Simulation summary

Within LC-ωPBE, silicon carbide [Imm2] ((100) plane strained biaxially by -0.8%) is found to have a calculated smallest direct gap of 7.789 eV. In the lab, unstrained SiC (cubic, F-43m) shows a smallest direct gap of 6.0 eV (300 K).

Ga4Te3Se [Pm] (+4.5% shear strain between [100] and [010]) was studied in MVS, where its calculated smallest direct gap equals 1.495 eV.

NbScSrBaO6 [Cm] was studied in GW (G0W0@HSE06), where its calculated smallest direct gap equals 4.960 eV.

Within DD-r²SCANH, In3AlO6 [P-6m2] (+0.8% uniaxial strain along [11-20]) is found to have a calculated smallest direct gap of 4.046 eV.

SnGeS4 [I-4] (+3% biaxial strain in the (100) plane) was studied in DFT-HSE06, where its calculated smallest direct gap equals 3.300 eV.

Within DFT-r2SCAN, Cs2MgH4 [I4/mmm] is found to have a calculated smallest direct gap of 3.749 eV.

Within DD-r²SCANH+SOC, Ga4HgP4Se [R3m] (+1.5% biaxial strain parallel to (0001), zero out-of-plane strain) is found to have a calculated smallest direct gap of 1.493 eV.

Within r²SCAN+SOC, AlIrF6 [R-3] is found to have a calculated smallest direct gap of 2.571 eV.